Simulation summary

## Li4Pd3PtO8 (C2/m)
r2SCAN meta-GGA results
average atomic basin volume of lithium from Bader analysis: 3.2 Å^3
average atomic basin volume of palladium from Bader analysis: 14.3 Å^3
average atomic basin volume of platinum from Bader analysis: 12.3 Å^3
average atomic basin volume of oxygen from Bader analysis: 12.0 Å^3

## intermetallic Mg3Rh2ZnIn3 (P-62m)
r2SCAN meta-GGA results
average atomic basin volume of magnesium from Bader analysis: 6.2 Å^3
average atomic basin volume of rhodium from Bader analysis: 27.6 Å^3
average atomic basin volume of zinc from Bader analysis: 19.6 Å^3
average atomic basin volume of indium from Bader analysis: 23.8 Å^3

## Y3CBiN (P-3m1)
r2SCAN meta-GGA results
average atomic basin volume of yttrium from Bader analysis: 15.1 Å^3
average atomic basin volume of carbon from Bader analysis: 20.0 Å^3
average atomic basin volume of bismuth from Bader analysis: 37.3 Å^3
average atomic basin volume of nitrogen from Bader analysis: 17.4 Å^3

## K2Au2Se3 (C2/c)
r2SCAN+rVV10 results
average atomic basin volume of potassium from Bader analysis: 22.1 Å^3
average atomic basin volume of gold from Bader analysis: 29.6 Å^3
average atomic basin volume of selenium from Bader analysis: 32.9 Å^3

## SrLa2In3 (P4/mmm)
r2SCAN meta-GGA results
average atomic basin volume of strontium from Bader analysis: 21.7 Å^3
average atomic basin volume of lanthanum from Bader analysis: 26.7 Å^3
average atomic basin volume of indium from Bader analysis: 38.7 Å^3

## dibarium ferrite (Imma)
r2SCAN+U results
average atomic basin volume of barium from Bader analysis: 22.5 Å^3
average atomic basin volume of iron from Bader analysis: 9.4 Å^3
average atomic basin volume of oxygen from Bader analysis: 13.7 Å^3

## Ca4RhCuZn2 (P-6m2)
r2SCAN+rVV10 results
average atomic basin volume of calcium from Bader analysis: 23.6 Å^3
average atomic basin volume of rhodium from Bader analysis: 36.6 Å^3
average atomic basin volume of copper from Bader analysis: 28.6 Å^3
average atomic basin volume of zinc from Bader analysis: 30.5 Å^3

## PdAu (Pmma)
r2SCAN meta-GGA results
average atomic basin volume of palladium from Bader analysis: 15.1 Å^3
average atomic basin volume of gold from Bader analysis: 17.4 Å^3

## Zr6ON5 (C2/m)
r2SCAN meta-GGA results
average atomic basin volume of zirconium from Bader analysis: 11.8 Å^3
average atomic basin volume of oxygen from Bader analysis: 11.9 Å^3
average atomic basin volume of nitrogen from Bader analysis: 12.5 Å^3

## intermetallic Sr2NiPd4Sn3 (P-4m2)
r2SCAN meta-GGA results
average atomic basin volume of strontium from Bader analysis: 19.2 Å^3
average atomic basin volume of nickel from Bader analysis: 17.0 Å^3
average atomic basin volume of palladium from Bader analysis: 23.6 Å^3
average atomic basin volume of tin from Bader analysis: 23.5 Å^3

## intermetallic Ta6Mo5Pt (Immm)
r2SCAN meta-GGA results
average atomic basin volume of tantalum from Bader analysis: 15.0 Å^3
average atomic basin volume of molybdenum from Bader analysis: 17.5 Å^3
average atomic basin volume of platinum from Bader analysis: 21.8 Å^3

## Ni4CuGe (C2/m)
r2SCAN meta-GGA results
average atomic basin volume of nickel from Bader analysis: 10.7 Å^3
average atomic basin volume of copper from Bader analysis: 10.5 Å^3
average atomic basin volume of germanium from Bader analysis: 12.5 Å^3

## barium iron cadmium hydride (BaFeCd2H8) (P-3m1)
r2SCAN meta-GGA results
average atomic basin volume of barium from Bader analysis: 26.0 Å^3
average atomic basin volume of iron from Bader analysis: 10.0 Å^3
average atomic basin volume of cadmium from Bader analysis: 16.6 Å^3
average atomic basin volume of hydrogen from Bader analysis: 7.8 Å^3

## intermetallic AuZn5 (Cm)
r2SCAN meta-GGA results
average atomic basin volume of gold from Bader analysis: 19.8 Å^3
average atomic basin volume of zinc from Bader analysis: 13.7 Å^3

## K2Po5 (C2/m)
r2SCAN+rVV10 results
average atomic basin volume of potassium from Bader analysis: 23.5 Å^3
average atomic basin volume of polonium from Bader analysis: 46.6 Å^3

## La4SnPSe2 (P2/m)
r2SCAN+rVV10 results
average atomic basin volume of lanthanum from Bader analysis: 23.8 Å^3
average atomic basin volume of tin from Bader analysis: 41.1 Å^3
average atomic basin volume of phosphorus from Bader analysis: 34.3 Å^3
average atomic basin volume of selenium from Bader analysis: 34.8 Å^3

## Na2Cd2PoO6 (C2/m)
r2SCAN meta-GGA results
average atomic basin volume of sodium from Bader analysis: 8.6 Å^3
average atomic basin volume of cadmium from Bader analysis: 14.9 Å^3
average atomic basin volume of polonium from Bader analysis: 11.9 Å^3
average atomic basin volume of oxygen from Bader analysis: 16.1 Å^3

## zirconium copper arsenide (Zr4Cu3As8) (P-4m2)
r2SCAN meta-GGA results
average atomic basin volume of zirconium from Bader analysis: 14.0 Å^3
average atomic basin volume of copper from Bader analysis: 13.1 Å^3
average atomic basin volume of arsenic from Bader analysis: 21.3 Å^3

## scandium tin phosphide (Sc5Sn3P) (P6_3/mcm)
r2SCAN meta-GGA results
average atomic basin volume of scandium from Bader analysis: 12.5 Å^3
average atomic basin volume of tin from Bader analysis: 37.1 Å^3
average atomic basin volume of phosphorus from Bader analysis: 24.0 Å^3

## Ba2InZrO6 (Fm-3m)
r2SCAN meta-GGA results
average atomic basin volume of barium from Bader analysis: 23.0 Å^3
average atomic basin volume of indium from Bader analysis: 11.0 Å^3
average atomic basin volume of zirconium from Bader analysis: 9.8 Å^3
average atomic basin volume of oxygen from Bader analysis: 14.0 Å^3

## barium gallium antimonide (BaGaSb3) (Cc)
r2SCAN+rVV10 results
average atomic basin volume of barium from Bader analysis: 29.9 Å^3
average atomic basin volume of gallium from Bader analysis: 22.4 Å^3
average atomic basin volume of antimony from Bader analysis: 39.2 Å^3

## niobium vanadium carbide (Nb2VC2) (C2/m)
r2SCAN meta-GGA results
average atomic basin volume of niobium from Bader analysis: 13.2 Å^3
average atomic basin volume of vanadium from Bader analysis: 11.8 Å^3
average atomic basin volume of carbon from Bader analysis: 11.4 Å^3

## RbCo(SeO4)2 (P-1)
r2SCAN+U results
average atomic basin volume of rubidium from Bader analysis: 27.2 Å^3
average atomic basin volume of cobalt from Bader analysis: 7.5 Å^3
average atomic basin volume of selenium from Bader analysis: 8.4 Å^3
average atomic basin volume of oxygen from Bader analysis: 15.9 Å^3

## titanium indium carbide (Ti2InC) (P6_3/mmc)
r2SCAN meta-GGA results
average atomic basin volume of titanium from Bader analysis: 10.2 Å^3
average atomic basin volume of indium from Bader analysis: 25.9 Å^3
average atomic basin volume of carbon from Bader analysis: 13.8 Å^3

## Sr2YAlCr2O7 (Ima2)
r2SCAN+U results
average atomic basin volume of strontium from Bader analysis: 16.6 Å^3
average atomic basin volume of yttrium from Bader analysis: 12.2 Å^3
average atomic basin volume of aluminum from Bader analysis: 3.6 Å^3
average atomic basin volume of chromium from Bader analysis: 10.5 Å^3
average atomic basin volume of oxygen from Bader analysis: 14.3 Å^3

## Bi3SbS6 (P2_1/m)
r2SCAN+rVV10 results
average atomic basin volume of bismuth from Bader analysis: 22.4 Å^3
average atomic basin volume of antimony from Bader analysis: 22.3 Å^3
average atomic basin volume of sulfur from Bader analysis: 28.3 Å^3

## Na11Li5Ba14N6 (F-43m)
r2SCAN meta-GGA results
average atomic basin volume of sodium from Bader analysis: 48.3 Å^3
average atomic basin volume of lithium from Bader analysis: 11.5 Å^3
average atomic basin volume of barium from Bader analysis: 40.3 Å^3
average atomic basin volume of nitrogen from Bader analysis: 21.4 Å^3

## dithallium sulfide (R3)
r2SCAN+rVV10 results
average atomic basin volume of thallium from Bader analysis: 29.6 Å^3
average atomic basin volume of sulfur from Bader analysis: 27.3 Å^3

## tellurium (Pm-3m)
r2SCAN+rVV10 results
average atomic basin volume of tellurium from Bader analysis: 31.9 Å^3

## Ba8NSe3S3 (R-3m)
r2SCAN+rVV10 results
average atomic basin volume of barium from Bader analysis: 30.7 Å^3
average atomic basin volume of nitrogen from Bader analysis: 24.9 Å^3
average atomic basin volume of selenium from Bader analysis: 42.9 Å^3
average atomic basin volume of sulfur from Bader analysis: 38.2 Å^3

## intermetallic ZnIn4Sn (P2_1/c)
r2SCAN meta-GGA results
average atomic basin volume of zinc from Bader analysis: 18.1 Å^3
average atomic basin volume of indium from Bader analysis: 26.2 Å^3
average atomic basin volume of tin from Bader analysis: 29.7 Å^3

## intermetallic PtAg2Au6 (C2/m)
r2SCAN meta-GGA results
average atomic basin volume of platinum from Bader analysis: 18.1 Å^3
average atomic basin volume of silver from Bader analysis: 15.2 Å^3
average atomic basin volume of gold from Bader analysis: 17.9 Å^3